Simulation summary

At the r²SCAN level, diffusion of the interstitial H along the Σ3 (111)[1-10] symmetric tilt grain boundary in fluorite NiSi2 (remark: not checked against measurements) shows a segregation energy from the same defect in bulk NiSi2 (negative if bound) of -1.58 eV.